[DFT-PBEsol] Co diffusion along the Σ7 (21-30)[0001] symmetric tilt grain boundary in hcp Ru (remark: the same calculation in r2SCAN missed its lab check): E_m of the substitutional Co–Ru vacancy pair along [0001] = 1.96 eV, E_m of the substitutional Co–Ru vacancy pair along [4-510] = 3.10 eV
[DFT-PBEsol] cobalt diffusion along the CSL heterointerface of Ru(0001) and N-terminated TiN(111), periodic interface cell with 16:13 surface cells, 13.9° between the lattices, TiN strain 0.3% × 0.3% (remark: the same calculation in r2SCAN missed its lab check; an idealized interface): E_m of the substitutional Co–Ru vacancy pair along [2-1-10] = 2.18 eV, E_m of the substitutional Co–Ru vacancy pair along [01-10] = 2.18 eV, E_m of the Co interstitial/interstitialcy along [2-1-10] = 2.31 eV, E_m of the Co interstitial/interstitialcy along [01-10] = 2.31 eV